Computed values

At the GGA-PBE level, a (11-20)-oriented MnCuSe2 surface (R-3m) (5.6 Å film) shows a workfunction of 4.44 eV.
According to GGA-PBEsol, a (010)-oriented MoTi3CN surface (Imm2) (4.2 Å film) has a workfunction of 3.51 eV.